Simulation summary

| Crystal | System | Method | Remark | Al Bader charge (ground state) [e] | Bader atomic charge q(Al) in the core-hole final state, hole charge counted [e] |
|---|---|---|---|---|---|
| hydroxylated α-Al2O3(0001), with 15.3 bridging OH per nm² | surface Al atom (bonded to 5 O; 1.4 Å below the adsorbate-free surface's top heavy atom) beside intact adsorbed PF5, coverage 0.73 per nm² | r2SCAN on r2SCAN+rVV10 geometries | at best metastable, as a reacted form is lower; a bond of the surface opens | 2.50 | 2.96 |